When Ge$_{12}$Pd$_{3}$Zr$_{25}$ in Ama2, orthorhombic is calculated with r2SCAN, the average volume per atom is 20 Å³/atom.

When Hf$_{11}$N$_{12}$ in P$\bar{3}$m1, trigonal is calculated with r2SCAN, the average volume per atom is 12 Å³/atom.